Formula	System	Theory	Result
one K atom on free-standing monolayer 1H-MoS2 with Nb in place of one Mo	where it lands	r2SCAN+rVV10	Bader charge of K 0.90 e; Hirshfeld moment of K 0.00 μB; net spin moment 0 μB; shortest K-S distance 3.09 Å
isolated K atom on substrate-free single-layer h-BN with a 21.8° misorientation tilt boundary of pentagons and heptagons having homonuclear N-N bonds	where it lands from above	r2SCAN+rVV10	Bader charge of K 0.20 e; Hirshfeld moment of K 0.72 μB; net spin moment 1 μB; shortest K-N distance 3.19 Å; shortest K-B distance 3.55 Å
single K atom on freestanding 1T-PtS$_2$ monolayer with one S vacancy in the top S layer	where it lands from above	r2SCAN+rVV10	Bader charge of K 0.89 e; Hirshfeld moment of K 0.01 μB; net spin moment 1 μB; shortest K-Pt distance 3.38 Å